Computed values

With transition-state theory on r²SCAN+rVV10, we obtain for the reaction [C5H14NSi]* + Hf(MeCp)2Me(OMe) → Me* + [C5H14NSi]Hf(MeCp)2(OMe)* (Hf(MeCp)2Me(OMe) = methoxo(methyl)bis(methylcyclopentadienyl)hafnium) at a full inhibitor layer of (dimethylamino)trimethylsilane (bound by SiMe3(NMe2) → SiC5H14N* + ½ H2; 2.0 per nm²) on bare W(110) (1.48 nm² cell, gas at 10 Pa) (remark: not checked against measurements; from a constrained structure, not a true saddle; other bonds change too; with estimated vibrations) a log10(r_net / s⁻¹) per site at 150 °C, competing reactions neglected of -21.5, a log10(r_net / s⁻¹) per site at 250 °C, competing reactions neglected of -18.4 and a log10(r_net / s⁻¹) per site at 350 °C, competing reactions neglected of -16.4.

With r²SCAN+rVV10, we obtain for P42/nmc HfO2 with 12.5 cation% Ce layered plane by plane into adjacent cation planes normal to the polar phase's c-axis (σ = 0, Hf28Ce4O64 supercell) (remark: the tetragonal cell is distorted, and is tetragonal only on average) a CN_eff(Ce) of 7.7, a mean bond distance of Ce to its bonded neighbours of 2.311 Å, a CN_eff(Hf) of 6.7, a mean bond distance of Hf to its bonded neighbours of 2.137 Å, a CN_eff(O) of 3.4 and a mean bond distance of O to its bonded neighbours of 2.155 Å.